| crystal | space group | system | method | remark | result |
|---|---|---|---|---|---|
| FePd2Cu | P4/mmm | uniaxial strain ∥ [001]: +1.5% | HSE06 | - | calculated Eg 0.00 eV |
| GaGeP | P3m1 | - | r²SCAN+SOC | - | calculated Eg 1.01 eV |
| Ti2CoAl8 | P4/mmm | - | PBEsol | - | formation energy from the elements -0.42 eV/atom |
| Nb2Cr3Mo | R-3m | +1% biaxial (0001) strain at constant perpendicular cell length | HSE06 | - | calculated Eg 0.00 eV |
| TiNiGe | P-6m2 | - | r2SCAN | without LO-TO splitting | maximum zone-center phonon frequency (no LO-TO splitting) 300 cm^-1 |
| Sc2SbTe | R3m | - | PBEsol | - | formation energy from the elements -1.07 eV/atom |
| BeZnTe2 | Pmn21 | - | PBEsol | - | wavenumber of the lowest-lying optical phonon at the Brillouin zone centre (negative if imaginary) 51.89 cm^-1; mean clamped-ion dielectric constant 8.262; direction-averaged n(0) 2.874 |
| CoSnCl4F2 | P-1 | - | HSEsol | - | calculated Eg 3.49 eV |
| GaAl2BAs4 | P3m1 | - | r2SCAN | - | wavenumber of the lowest-lying optical phonon at the Brillouin zone centre (negative if imaginary) 58.06 cm^-1 |
| Ta2V3Cr | R-3m | - | MACE-MPA-0 (machine-learned potential) | - | C44 116.7 GPa; νH 0.302; aggregate compressional wave velocity VP 6.127 km s⁻¹; polycrystalline shear wave velocity 3.262 km s⁻¹; θD from elastic constants 440.4 K |
| zinc titanium nitride (ZnTiN2) | I-42d | +3% isotropic strain within the (001) plane | SG4 | - | mean atomic volume 12.0 Å³/atom |
| CaRhCoP2 | I-4m2 | - | PBEsol+SOC | - | N(E) within ~0.2 eV of EF 0.605 states/eV per atom; largest local magnetic moment (spin contribution) 0.677 μ_B; magnitude of the largest atomic orbital magnetic moment 0.007 μ_B |